Computed values

compound; symmetry; functional; n; birefringence; experimental value
half-Heusler LiCdP; F-43m; r2SCAN, of the electrons alone; 3.037; 0.000; -
barium carbonate (BaCO₃); P6₃mc, #186; r2SCAN, of the electrons alone, at long wavelengths; 1.652; 0.159; "BaCO3 (Pnma): refractive index 1.6 (pigment); BaCO3 (witherite, Pnma): size of the birefringence 0.148 (at 589 nm, gamma minus alpha)"
AcBiO₂Se; Cm, #8; r2SCAN, of the electrons alone, at long wavelengths; 2.554; 0.270; -
TlHClF; Ima2; r2SCAN, of the electrons alone, at long wavelengths; 1.792; 0.057; -
MgB2C2; I4/mcm; r2SCAN, of the electrons alone, at long wavelengths; 3.700; 0.704; -
copper vanadium selenide (Cu₃VSe₄); Pmn2₁, #31; r2SCAN, of the electrons alone, at long wavelengths; 3.192; 0.485; -
double perovskite Ca₂ScSbO₆; -; r2SCAN, of the electrons alone, at long wavelengths; 1.972; 0.014; -
ThCu₂P₂; P3̄m1, #164; r2SCAN, of the electrons alone; 4.568; 0.311; -
neodymium niobate (NdNbO₄); C2/c, #15; r2SCAN, of the electrons alone, at long wavelengths; 2.098; 0.102; -
ordered Cs₀.₅Na₀.₅AcO₂; R3m, #160; r2SCAN, of the electrons alone, at long wavelengths; 1.878; 0.147; -
α-sodium amide; Fddd, #70; r2SCAN, of the electrons alone, at long wavelengths; 1.551; 0.126; -
CaPa₂N₄; Fd3̄m, #227; r2SCAN, of the electrons alone, at long wavelengths; 2.516; 0.000; -
Sc2O3; R-3c; r2SCAN, of the electrons alone, at long wavelengths; 2.096; 0.073; Sc2O3 (Ia-3): refractive index 1.91
FePTe; P2₁/c, #14; r2SCAN, of the electrons alone; 4.517; 0.289; -
BiAl(BO₃)₂; R3̄c, #167; r2SCAN, of the electrons alone, at long wavelengths; 1.977; 0.095; -
lead aluminate (PbAl₂O₄); Ama2, #40; r2SCAN, of the electrons alone, at long wavelengths; 1.861; 0.035; PbAl2O4 (phase not stated): refractive index 1.85 (at 589 nm, least principal value)
Th(SO4)2; P4/nnc; r2SCAN, of the electrons alone, at long wavelengths; 1.668; 0.005; -
Na₄LiMg₂AlF₁₂; P1̄, #2; r2SCAN, of the electrons alone, at long wavelengths; 1.378; 0.002; -
Sr₃O₂(O₂); C2/m, #12; r2SCAN, of the electrons alone, at long wavelengths; 1.847; 0.078; -
magnesium indium selenide (MgIn₂Se₄); P4̄2m, #111; r2SCAN, of the electrons alone, at long wavelengths; 2.439; 0.079; -
Sm₃SbO₇; Amm2, #38; r2SCAN, of the electrons alone, at long wavelengths; 2.017; 0.023; -
NaMgBO₃; C2/m, #12; r2SCAN, of the electrons alone, at long wavelengths; 1.613; 0.067; -
LiSrSb; Pnma, #62; r2SCAN, of the electrons alone, at long wavelengths; 2.920; 0.049; -
Tl₂Sr₂O₃; R3̄m, #166; r2SCAN, of the electrons alone, at long wavelengths; 2.330; 0.189; -